* gas-phase ion-pair formation e⁻ + SnH(OMe) → Sn(OMe)⁺ + H⁻ + e⁻: B2GP-PLYP-D3(BJ)//ωB97X-D3(BJ) (remark: not checked against measurements) thermochemical threshold Eth(0 K) 8.41 eV
* gas-phase dissociation MoCp2Me2 → MoCp2Me + CH3: ωB97M-V//ωB97X-D3(BJ) (remark: not checked against measurements) BDE at 0 K 1.81 eV